Simulation summary

r²SCAN+rVV10 gives a slab model of the monoclinic Hf0.5Zr0.5O2 (-111) surface (P21/c, free-standing, 5 cation layers) (Hf and Zr in alternate planes, with 2 H2O taken up on each face per 44 Å² cell) (remark: not checked against measurements) a surface stress component parallel to the 6.73 Å lattice vector (positive = tensile) of 1.79 N/m, an in-plane surface stress normal to the 6.73 Å lattice vector (positive = tensile) of 2.14 N/m and a surface shear stress magnitude along the 6.73 Å cell vector of 0.65 N/m.